Mn substituting for Al in double perovskite Sr2AlTaO6 (space group Fm-3m) (1 in 4) was studied in r2SCAN meta-GGA, where its substitutional energy equals 3.64 eV.

A substitutional As impurity at the Si site in V₃Mn₄Si (space group #166) (1 out of 4) was studied in r²SCAN+rVV10 (remark: doubtful: it includes the strain energy of another functional's geometry), where its substitutional energy equals 1.08 eV.

Within HSE06 hybrid DFT, a substitutional Au impurity at the Cd site (site 4 of 4) in Cd₄ZnS₄Te (space group #160) (1 out of 16) is found to have a substitutional energy of 2.55 eV.

Within optB88-vdW, Pb substituting for In in Pt8In2P (space group Cmmm) (1 in 6) (remark: doubtful: it includes the strain energy of another functional's geometry) is found to have a substitutional energy of 1.53 eV.

Within PET-OMAD-S (machine-learned potential), a substitutional Zn impurity at the Ti site (6-fold site) in Ti₃C₂Si (space group #194) (1 out of 24) is found to have a substitutional energy of 5.25 eV.

Within r²SCAN+rVV10, a substitutional Ba impurity at the Sr site in SrFe₂OSe₂ (space group #59) (1 out of 4) (remark: not the ground state; doubtful: it includes the strain energy of another functional's geometry) is found to have a substitutional energy of -0.01 eV.

A substitutional Hf impurity at the Zr site (site 1 of 2) in Zr₂Ti₃NbN₆ (space group #156) (1 out of 8) was studied in r2SCAN meta-GGA (remark: doubtful), where its substitutional energy equals 0.02 eV.

A substitutional Se impurity at the Br site in Zn₂PBr (space group #115) (1 out of 8) was studied in PBEsol+D3 (remark: doubtful: it includes the strain energy of another functional's geometry), where its substitutional energy equals 1.13 eV.